Computed values

| formula | symmetry | method | result |
|---|---|---|---|
| SrLaAgTe₃ | Pnma | r²SCAN+rVV10 | Ag 4d PDOS per atom integrated over occupied states 9.9; occupied Ag 4d band centre relative to the VBM -4.09 eV; La 5d PDOS per atom integrated over occupied states 1.9; La 4f PDOS per atom integrated over occupied states 0.2; occupied La 4f band centre relative to the VBM -1.08 eV; Te 5s PDOS per atom integrated over occupied states 1.8 |
| Ir₄CuAl₅ | P4/mmm | DFT (r2SCAN) | Ir 5d PDOS per atom integrated over occupied states 8.2; Ir 5d-band center vs. EF (occupied states) -4.09 eV; Cu 3d PDOS per atom integrated over occupied states 9.7; Cu 3d-band center vs. EF (occupied states) -4.30 eV; Al 3p PDOS per atom integrated over occupied states 2.2; Al 3p-band center vs. EF (occupied states) -5.46 eV |
| C₁₄H₁₅BrN₂O₂ | C2 | r²SCAN+rVV10 | N 2p PDOS per atom integrated over occupied states 3.4; occupied N 2p band centre relative to the VBM -5.42 eV; Br 4p PDOS per atom integrated over occupied states 5.0; occupied Br 4p band centre relative to the VBM -2.61 eV |
| Cr₃GeN | Cmcm | DFT (r2SCAN) | Cr 3d PDOS per atom integrated over occupied states 4.9; Cr 3d-band center vs. EF (occupied states) -2.46 eV; Ge 4s PDOS per atom integrated over occupied states 1.4; Ge 4s-band center vs. EF (occupied states) -9.62 eV; Ge 4p PDOS per atom integrated over occupied states 3.1; Ge 4p-band center vs. EF (occupied states) -3.79 eV |
| CsCuAsO₄ | C2/m | r²SCAN+U | Cs 5p PDOS per atom integrated over occupied states 6.0; occupied Cs 5p band centre relative to the VBM -6.26 eV; Cu 3d PDOS per atom integrated over occupied states 9.2; occupied Cu 3d band centre relative to the VBM -3.29 eV; As 4s PDOS per atom integrated over occupied states 0.5; occupied As 4s band centre relative to the VBM -8.44 eV |
| Fr₂TlBr₄ | I4/mmm | r²SCAN+rVV10 | Tl 6s PDOS per atom integrated over occupied states 1.5; Tl 6s-band center vs. EF (occupied states) -5.33 eV; Tl 6p PDOS per atom integrated over occupied states 1.3; Br 4p PDOS per atom integrated over occupied states 5.5; Br 4p-band center vs. EF (occupied states) -2.41 eV |
| Ni₄PtZn₅ | P4/mmm | DFT (r2SCAN) | Ni 3d PDOS per atom integrated over occupied states 9.1; Ni 3d-band center vs. EF (occupied states) -1.80 eV; Pt 5d PDOS per atom integrated over occupied states 9.3; Pt 5d-band center vs. EF (occupied states) -3.54 eV; Zn 3d PDOS per atom integrated over occupied states 10; Zn 3d-band center vs. EF (occupied states) -7.45 eV |
| ScZrFeRu | F4̄3m | DFT (r2SCAN) | Ru 4d PDOS per atom integrated over occupied states 7.5; Ru 4d-band center vs. EF (occupied states) -2.14 eV |